First-principles data

With r2SCAN molecular dynamics, we obtain for the recoil ejection of H from the surface of reconstructed a-SiO2 surface with free OH groups, further modified with 2.8 HCl per nm² (kick along the outward normal to the H atom and not to its ligands, which has 1 H-Cl bond to the surface or its ligands and lies 0.90 Å below the highest atom, 1.45 nm² cell at 0 K) (remark: not checked against measurements; may be off, as the trajectory didn't conserve energy well; a learned potential made the glass) a threshold recoil energy of 4.81 eV and a ratio of the threshold recoil energy to the frozen-atom removal energy of 1.03.
Calculations on Li on the Zn site next to N on the O site (Li_Zn–N_O) in InGaZnO4 (P2/m) (ordered cation arrangement, O site bonded to 2 Ga and 2 Zn at 2.03 Å on average, net magnetization 1 μB (q = -1), 0 μB (q = -2)) with HSE06 hybrid DFT (remark: the pair isn't bound at some charges; from an extrapolated curve; such barriers missed their lab check, and real ones can be far lower) yield a classical capture barrier from the configuration-coordinate curves (hole capture at charge -2) of 0.47 eV.
With HSE06 hybrid DFT, we obtain for Y on La's site in hexagonal La2O3 (P-3m1) (charge -1, spin 1/2, about Cs symmetry, nucleus: La with 7 O at 2.35 to 2.83 Å, 3.83 Å from the atom with the most spin, mean of 2 alike) (remark: hardly checked against measurements for such a metal; the defect's images may have set the spin's place; the orbital term is left out, and may be large; the isotropic part lacks core polarization) a principal ¹³⁹La hyperfine value (smallest in size) of -1.78 MHz, a principal ¹³⁹La hyperfine value (middle in size) of -12.2 MHz and a principal ¹³⁹La hyperfine value (largest in size) of -14.3 MHz.
Calculations on the B PKA in BN (F-43m) (single 35.7 eV recoil event in a 184-atom cell at 0 K, 4-fold N coordination, launched ~3° from [100] and 53° from the vector to a bonded neighbour, initial line of flight passing 0.2 Å from the B atom 3.6 Å ahead) with r2SCAN molecular dynamics yield a number of vacant B sites left of 1, a number of vacant N sites left of 0.00, a number of atoms left out of place (interstitial, shifted or on another element's site) of 1, a number of atoms that took a like atom's site of 1 and a final distance of the struck atom from its site of 3.4 Å.
Calculations on a Ga atom (with a share of the trapped electrons; neighbours O at 1.89, 1.91, 2.06 and 2.08 Å; nearest metal In at 2.75 Å; 1.75 Å from the defect) at an O vacancy (charge 0; the missing O was bonded to 1 In and 2 Ga; nearest metals In at 1.5 Å, Ga at 1.8 Å, Ga at 2.5 Å, Ga at 3.0 Å and Ga at 3.6 Å) in a-InGaO (In:Ga = 1:1) with LAK ΔSCF on r2SCAN geometries (remark: not checked against measurements; a learned potential made the glass) yield a core-level Ga 2p binding-energy shift (relative to its element's mean in the defect-free film) of -0.39 eV.
With DFT (PBEsol), we obtain for Ga-substituted polar orthorhombic ZrO2 with Ga on 6.25% of cation sites and 1.56% of the O sites vacant to compensate it (uniform switching with polar-spacer interchange, (001) film, ε_biax = 0%, one quasirandom Zr30Ga2O63 cell) (remark: the same calculation in r2SCAN+rVV10 missed its lab check; real films switch at far lower fields) an intrinsic coercive field from the path's steepest slope (forward) of 4.6 MV/cm and an intrinsic coercive field from the path's steepest slope (backward) of 2.9 MV/cm.
Calculations on Mg on the Si site next to Ti on the Si site (Mg_Si–Ti_Si) in beta-Si3N4 (charge -1, C1 symmetry, local vibrational mode: the 3rd highest of 4, mostly of atoms other than the defect's Mg, in a phonon gap) with RPBE at r2SCAN's lattice (remark: its lab check passed, but had no case like this) yield a harmonic wavenumber of 783 cm-1.
With HSE06 hybrid DFT, we obtain for extra O atom at an interstitial site near the amorphous Al2O3/amorphous In3GaZn2O8 interface (a-Al2O3 at 2.3 Å from interface 1, charge state +2: 2 O, charge state -2: 1 Al + 1 In + 1 Zn) (remark: one site in one model; its depth differs with its charge) a net spin moment (charge state -1) of 1 μB, a length of the O atom's shortest bond, to Zn (charge state -1) of 1.992 Å, an intrinsic atomic orbital (IAO) charge of the O atom (charge state -1) of -0.58 e and a largest Hirshfeld spin of one atom, on O (charge state -1) of 0.86 μB.